First-principles data

## HgO (space group P3221), Cd substituting for Hg, 1 in 12
vdW-DF3-opt1 results
calculated largest eigenvalue gap in the neighborhood of the Fermi level: 1.152 eV
calculated energy separation between the highest filled and lowest empty states: 1.152 eV
measured: undoped HgO (Pnma): band gap 2.21 eV (300 K)